{"compound": "KBiTe2", "space_group": "R-3m, #166", "method": "DFT (PBE)", "density [g/cm³]": 5.492, "mean distance to the nearest neighbour [Å]": 3.283, "lattice constant a [Å]": 4.596, "lattice constant c [Å]": 24.96, "mean distance from the K site to its 6 nearest neighbours [Å]": 3.576}
{"compound": "WMo2N3", "space_group": "P-3m1", "system": "+2% uniaxial strain along [0001], other dimensions held", "method": "DFT (r2SCAN)", "mean distance to the nearest neighbour [Å]": 2.188, "shortest distance from W to its first shell of neighbours [Å]": 2.184, "longest distance from W to its first shell of neighbours [Å]": 2.192}
{"compound": "InGaAl2O6", "space_group": "R3, #146", "method": "SevenNet-0 (machine-learned potential)", "lowest optical phonon at the zone centre (negative if imaginary) [cm⁻¹]": 140.0}
{"compound": "ordered Hf0.5Zr0.5N", "space_group": "P4/mmm, #123", "system": "(001)-plane biaxial strain: -3%", "method": "DFT (r2SCAN)", "density of states within about 0.2 eV of the Fermi level [states/eV per atom]": 0.284, "mean Fermi velocity [10⁵ m/s]": 10.59}
{"compound": "In2AlNAs2", "space_group": "Imm2", "method": "DFT (PBE)", "remark": "without LO-TO splitting", "top optical phonon [cm-1]": 408}
{"compound": "GeSi2N4", "space_group": "P21/m, #11", "system": "[001] axis strained uniaxially by +1%", "method": "DFT (PBE)", "hole mass (harmonic mean over directions) [m_e]": 1.183, "energy relative to the unstrained cell [meV/atom]": 0.958, "uniaxial stress, positive in tension [GPa]": 2.841}
{"compound": "TiPtSe4", "space_group": "C2/m, #12", "method": "DFT (r2SCAN)", "remark": "doubtful", "density of states within about 0.2 eV of the Fermi level [states/eV per atom]": 0.178}
{"compound": "KI3", "space_group": "I4/mmm, #139", "method": "DFT (LDA)", "remark": "doubtful: it relaxed to a cell whose proportions differ from the given one's by over 8%", "energy of formation [eV/atom]": -1.07, "experiment": "KI3 (phase not stated): formation enthalpy -76.6 kcal/mol (298 K)"}